DFT results

According to DFT (r2SCAN), the Ru-C pair (Ru on Mo's site and interstitial C) in Mo [Im-3m] (108-site supercell, 1.92 Å apart, sharing no host neighbours, C beside 5 Mo) has a d_min(C-Mo) of 2.00 Å.